Ge2As2Te5 (P-3m1)
functional: the study of doping limits (r2SCAN+rVV10, against HSE06's band edges)
n-type pinning energy below the CBM: 0.66 eV
p-type doping limit relative to the valence band maximum: -0.01 eV
min(n-type doping limit below CBM, p-type doping limit above VBM): -0.01 eV